Calculated properties

ion-pair production in the gas phase (e + NbO$_{2}$ → NbO⁺ + O⁻ + e) was studied in CCSD(T)//ωB97X-D3(BJ) (remark: not checked against measurements; some of this molecule's thresholds have a large triples correction), where its thermochemical onset at 0 K equals 12.44 eV.

The B–H complex (B$_{\mathrm{Si}}$–H$_{\mathrm{i}}$) in quartz (silica) (P3$_{2}$21) (charge +1, spin 1/2, about C1 symmetry, nucleus: O with 1 B at 1.37 Å and 1 Si at 1.63 Å, 2.38 Å from the atom with the most spin) was studied in HSE06 hybrid DFT (remark: HSE06, which gave the structure, may spread the hole too far), where its p-orbital spin population in the atom's PAW sphere equals 0.021 electrons.

Within HSE06 on r²SCAN geometries, an O atom (bonded to 2 Ga and 1 Zn; 3.10 Å from the defect) at an O vacancy holding one H (charge -1; as H on metal; the missing O was bonded to 1 Ga and 2 Zn; nearest metals Zn at 1.8 Å, Zn at 2.1 Å, Zn at 2.7 Å, Zn at 2.7 Å and Ga at 2.9 Å) in amorphous Ga-Zn oxide (Ga:Zn = 1:5) (remark: such values missed their lab check; a learned potential made the glass; metals trap two of the electrons, and in HSE06 such forms are almost never as stable as charge +1) is found to have an electric quadrupole coupling constant C_Q of the O-17 nucleus of 4.74 MHz.

*CF$_{2}$O → *CFO + *F over W(110) was studied in rev-vdW-DF2 (remark: this method missed its lab check; the saddle is mainly another motion than the bond's breaking), where its energy barrier for the surface reaction from the adsorbed initial state equals 0.19 eV and its TS energy vs. gas-phase reactant equals -1.12 eV.

Within ωB97M(2)//PBE0-D3(BJ), the gas-phase reaction AlCl(NH2)2 → Al(NH2)2 + Cl (remark: not checked against measurements) is found to have an enthalpy of bond dissociation at 298 K of 508.3 kJ mol⁻¹.

Within HSE06//r²SCAN+rVV10, AlN(10-10), with one OH on each top Al and one H on each top N, after replacing 6.5 OH per nm² by F (cell area 0.93 nm²) (remark: the starting surface has a lower form) is found to have a valence band maximum of the slab's upper half relative to vacuum of -9.16 eV and an E$_{LUMO}$ − E$_{vac}$ for the upper half of the slab of -2.70 eV.

Within HSE06 on r²SCAN geometries, a Ga atom (bonded to 4 O; 3.44 Å from the defect) at an O vacancy holding one H (charge +1; as H on metal; the missing O was bonded to 2 In and 2 Zn; nearest metals Zn at 1.9 Å, In at 2.1 Å, In at 2.5 Å, Zn at 3.0 Å and Ga at 3.4 Å) in amorphous In-Ga-Zn oxide (In:Ga:Zn = 1:1:2) (remark: such values missed their lab check; a learned potential made the glass) is found to have a NQCC C_Q for Ga-71 of 16.8 MHz.

A full inhibitor layer of pentanenitrile (bound by BuCN → C5H8N* + ½ H2) on Cu (111), bare (6.1 molecules per nm² in a 1.48 nm² surface cell) was studied in r²SCAN+rVV10 (remark: the full layer is unfavourable at 200 °C and 100 Pa; this layer may not form), where its work function Φ equals 3.58 eV.

An O atom (bonded to 2 Ga and 1 Zn; 3.17 Å from the defect) at interstitial H (charge +1; as a hydroxyl; nearest metals In at 2.6 Å, Zn at 2.7 Å, Zn at 2.7 Å, Zn at 2.7 Å and Ga at 3.3 Å) in InGaZnO$_{4}$ in a low-density amorphous state at 5.24 g/cm³ was studied in r2SCAN meta-GGA (remark: not checked against measurements; a learned potential made the glass; without the cell's charged background, about 0.2 eV higher per unit of positive charge; with the core hole its sign may differ), where its ΔE$_{B}$(O 1s, initial state) with respect to the pristine-film O average equals 0.40 eV and its ΔE$_{B}$(O 1s, initial state) with respect to the same site in the defect-free cell equals -0.02 eV.

the aqueous cleavage of the Si-O bond of SiH2(SiH3)-OH (a cluster model of silicon) by HF with H3O⁺ (3 additional explicit water molecules, 1 M preassociated etchant, direct pathway without an adduct, not the lowest pathway found) was studied in ωB97M-V/SMD//B3LYP-D4 (remark: this method missed its lab check), where its Gibbs free energy barrier at 25 °C (largest rise from the reactants or any preceding minimum) equals 50.4 kJ mol⁻¹.

rutile TiO2 with 2 Al for Ti and 1 O vacancy in 8 formula units (lowest arrangement found, (110) film strained 50% of the way to the lattice of RuO2, space group Cm, the ideal rutile cell's axes a ≤ b) was studied in DFT-LDA (remark: the same calculation in PBEsol on the r2SCAN+rVV10 structure missed its lab check), where its high-frequency dielectric constant along a equals 5.70, its clamped-ion permittivity along the b axis equals 5.70 and its cc component of the high-frequency dielectric tensor ε$_{∞}$ equals 6.55.

Within optB88-vdW//rev-vdW-DF2, CCCCC* → CCCC* + C* on Si-terminated IrSi(011) (b < a < c setting) (remark: the same calculation in rev-vdW-DF2 missed its lab check) is found to have an energy barrier for the surface reaction from the adsorbed initial state of 1.24 eV.

Within transition-state theory with Eckart tunneling on ωB97M-V//ωB97X-D3(BJ), the gas-phase reaction Hf(CH3)2Cp2 + cyclo[OSiH2OSiH2] → Hf(OSiH2OSiH2(cyclo[CHCHCHCHCH]))(CH3)2Cp (second reactant: a molecular model of a siloxane ring of two Si; surface modeled: silica) (remark: not checked against measurements) is found to have a log₁₀ of the second-order rate constant (cm³ molecule⁻¹ s⁻¹) in the infinite-pressure limit at 100 °C of -25.2, a log₁₀ of the second-order rate constant (cm³ molecule⁻¹ s⁻¹) in the infinite-pressure limit at 200 °C of -23.1, a log₁₀ of the second-order rate constant (cm³ molecule⁻¹ s⁻¹) in the infinite-pressure limit at 300 °C of -21.7 and a log₁₀ of the second-order rate constant (cm³ molecule⁻¹ s⁻¹) in the infinite-pressure limit at 400 °C of -20.7.

an isolated pair of neutral Co and In atoms (lowest electronic state found, head-on collision, by centre-of-mass energy) was studied in scalar-relativistic Hartree-Fock (remark: not checked against measurements), where its distance of closest approach at 3 eV equals 2.048 angstrom, its distance of closest approach at 10 eV equals 1.704 angstrom, its distance of closest approach at 30 eV equals 1.407 angstrom, its distance of closest approach at 100 eV equals 1.109 angstrom, its distance of closest approach at 300 eV equals 0.851 angstrom and its distance of closest approach at 1000 eV equals 0.614 angstrom.

Within LAK on r²SCAN geometries, an O atom (bonded to 2 In and 2 Zn at 1.94 to 2.10 Å) in amorphous 2:1:1 indium-gallium-zinc oxide (melt-quench model no. 4, without defects) (remark: such values missed their lab check; a learned potential made the glass) is found to have an electric quadrupole coupling constant C_Q of the O-17 nucleus of 1.51 MHz.

B on Hf's site in monoclinic HfO2 (P21/c) (net spin 1 μB at charge 0 and 0 μB at charge -1) was studied in DD-r²SCAN (remark: it has rearranged away from the named sites; such barriers missed their lab check, and real ones can be far lower), where its height of the crossing point above the initial-state minimum in the configuration coordinate diagram, electron capture at q = 0 equals 2.08 eV.

Within r²SCAN+rVV10//rev-vdW-DF2, the TiI* → Ti* + I* step on the mixed Si–Ti-terminated Ti$_{5}$Si$_{3}$(0001) slab (remark: this method puts whole depositions too far uphill; run without spin, with rev-vdW-DF2's change with spin added; the program warned about an electronic state) is found to have an energy change of the surface reaction, each species adsorbed on its own of -0.40 eV.

Within CCSD(T)//ωB97X-D3(BJ), gas-phase negative ion formation via e⁻ + IrOBr$_{4}$ → IrOBr$_{3}$ + Br⁻ (remark: not checked against measurements; some of this molecule's thresholds have a large triples correction) is found to have a thermochemical onset at 0 K of -2.45 eV.

A C atom (in C3NiO3; bonded to O and Ni, and to Ru of the surface; one of 2 alike) of the adsorbed product of the step Ni(CO)4 → Ni(CO)3* + CO* on bare (0001)-oriented ruthenium surface (surface coverage 0.99 nm⁻²) was studied in r²SCAN ΔSCF on r²SCAN+rVV10 geometries (remark: its lab check passed, but had no case like this; the product may have lower forms), where its Fermi-referenced C 1s XPS binding energy calibrated to a single measured peak equals 285.62 eV.

Within HSE06 hybrid DFT, missing O atom near the interface of amorphous Al$_{2}$O$_{3}$ with amorphous InGaZnO$_{4}$ (interface 2, depth 6.6 Å into a-InGaZnO$_{4}$, CN(Ga) = 2, CN(In) = 1, CN(Zn) = 1) (remark: one site in one model; a metastable level; the glass itself may hold the carrier; includes a wider rearrangement of the stack; not converged with the cell's size; this method missed its lab check; includes rebonding) is found to have an optical (vertical) transition level ε$_{opt}$(+1→0) with respect to the valence band maximum of amorphous InGaZnO$_{4}$ of 3.09 eV, a reorganisation energy released in charge state 0 after vertical charge transition from +1 of 0.83 eV, an optical (vertical) transition level ε$_{opt}$(0→+1) with respect to the valence band maximum of amorphous InGaZnO$_{4}$ of 1.06 eV, a reorganisation energy released in charge state +1 after vertical charge transition from 0 of 1.19 eV and a total mass-weighted displacement, +1/0 of 9.2 amu^½ Å.

Within rev-vdW-DF2, the band of the symmetric N-H stretch of NH2 bonded to Si (one mode per cell) at the reacting site after the step Mo(CO)6 → Mo(CO)5* + CO on β-Si$_{3}$N$_{4}$(0001) with NH$_{2}$ and NH coverages of 6.0 and 6.0 nm⁻² (simulation cell of 1.5 nm²) (remark: not checked against measurements; the product may have lower forms) is found to have an IR intensity per cell with the field normal to the surface of 0.9 km/mol.

Within ωB97M-V//ωB97X-D3(BJ), gaseous RhH(CO) (name: carbonylhydridorhodium) (remark: not checked against measurements) is found to have a vertical ionization energy of 8.14 eV, an IP_ad of 7.98 eV, a vertical electron affinity (VEA) of 0.40 eV, an adiabatic electron affinity of 1.27 eV and a first VDE of the corresponding monoanion of 2.17 eV.

the aqueous cleavage of the Si-N bond of SiF3-NHSiH3 (a cluster model of silicon nitride) by F⁻ (no further explicit waters, etchant at 1 mol/L, associative path) was studied in LC-ωPBE-D3(BJ)/SMD//B3LYP-D4 (remark: this method missed its lab check; rough, as its top isn't a saddle; with so few waters the separated reactants lie too high, so the etchant seems too reactive; ωB97M-V's Si-N barriers are far below those from measured etch rates), where its Gibbs free energy barrier at 25 °C (largest rise from the reactants or any preceding minimum) equals 235.0 kJ mol⁻¹ and its base-10 logarithm of the per-bond Eyring rate in s⁻¹ at 25 °C and an etchant concentration of 1 mol L⁻¹ equals -28.4.

gaseous Ru(allyl)(CO)⁻ (singlet, anion of: (allyl)(carbonyl)ruthenium) was studied in r²SCAN-D4//ωB97X-D3(BJ) (remark: a ground state's spin is unsure), where its E(triplet) − E(singlet) equals 0.10 eV.